Task: estimate the r2SCAN result for tetragonal Ta3Mo4Cr (110) in P4/mmm (d_slab = 4.5 Å).
Answer: surface energy 2.9 J/m²

Q: What does HSEsol give for rhombohedral Mg4SeTe3 (11-20) in R3m (d_slab = 4.5 Å)?
A: The ionization potential is 6.6 eV.